Calculated properties

* V_O near the orthorhombic Hf0.5Zr0.5O2(100)/amorphous SiO2 interface, 4.4 Å from interface 1 in a-SiO2, coordinated by 2 Si: DFT (r2SCAN) (remark: one site in one model; not converged with the cell's size; the same calculation in HSE06 missed its lab check) CTL (+2/0) relative to the o-Hf0.5Zr0.5O2 VBM 3.41 eV